First-principles data

We ran r2SCAN meta-GGA on GeLi2S4Zn (Pc) (at 300 K) and found that its cubic-to-harmonic force ratio in percent at classical thermal displacements is 20, its percentage of the inverse lifetime of heat-carrying phonons due to four-phonon collisions is 10 and its percentage contribution of tunneling to thermal conductivity is 2.